DFT results

At the r2SCAN+rVV10 level, orthorhombic Am2BaS4 [Pnma] shows a calculated band gap including spin-orbit coupling of 0.00 eV.
At the r2SCAN meta-GGA level, trigonal HfGd2N3 [P-3m1] shows an absolute value of the nuclear quadrupole coupling constant of hafnium of 545 MHz and a highest NQR transition frequency for Hf of 117 MHz.
At the r2SCAN+rVV10 level, KVOCl4 [C2] shows an average volume of potassium atoms by Bader partitioning of 20.0 Å^3, an average volume of vanadium atoms by Bader partitioning of 7.6 Å^3, an average volume of oxygen atoms by Bader partitioning of 14.8 Å^3 and an average volume of chlorine atoms by Bader partitioning of 28.8 Å^3.
At the r2SCAN meta-GGA level, monoclinic Zn4Au3Cu2 [C2/m] shows a second-order elastic constant C11 of 165 GPa, a second-order elastic constant C12 of 134 GPa, a second-order elastic constant C13 of 111 GPa, a second-order elastic constant C22 of 149 GPa, a second-order elastic constant C23 of 127 GPa and a second-order elastic constant C33 of 162 GPa.
At the r2SCAN meta-GGA level, tetragonal InZnRh4Sc2 [P4/mmm] shows a second-order elastic constant C11 of 271 GPa, a second-order elastic constant C12 of 103 GPa, a second-order elastic constant C13 of 124 GPa, a second-order elastic constant C33 of 256 GPa, a second-order elastic constant C44 of 82.4 GPa and a second-order elastic constant C66 of 63.0 GPa.
According to r2SCAN+rVV10, orthorhombic Pb2BaSe3 [Immm] has an electron density-of-states effective mass of 0.81 m₀, a conduction-band effective DOS at 300 K of 1.8e+19 cm^-3, a gap to the next-higher conduction band of 0.06 eV, a hole effective mass m_h* of 0.38 m₀, a density-of-states mass m_d* for holes of 0.75 m₀ and a valence band effective density of states N_v at 300 K of 1.6e+19 cm^-3.
At the r2SCAN+U+rVV10 level, orthorhombic CoPt(NH3)4(C2O4)2·4H2O [I222] shows a Co-site μ_spin magnitude (incl. SOC) of 2.60 Bohr magnetons and a total spin magnetic moment with spin-orbit coupling of 3.00 μB per formula unit.
At the r2SCAN meta-GGA level, orthorhombic In3Ti3Hf2 [Immm] (remark: metallic, and in good metals electrons carry most of the heat) shows a Pugh's ratio B/G of 1.89, a longitudinal wave velocity of 4.46 km s⁻¹, a shear-wave speed c_s of 2.49 km s⁻¹, a mean acoustic wave velocity of 2.77 km s⁻¹, a Debye temperature of 304 K and a glass limit of κ_lat of 0.71 W/(m K).